Computed values

Within RPBE-D3(0) on r²SCAN+rVV10 geometries, one N2 molecule on free-standing monolayer h-BN with a divacancy (remark: r2SCAN+rVV10 missed its lab check on the few such cases measured; the molecule can also react with the sheet) is found to have an adsorption energy (in its physisorption well, negative if bound) of -0.102 eV. atomic S on the stepped Ru(10-15) surface (1.0 S atoms/nm², most stable site) was studied in rev-vdW-DF2 (remark: this method missed its lab check on pure metals), where its adsorption energy (S taken from gaseous H2S minus H2, negative if exothermic) equals -2.91 eV.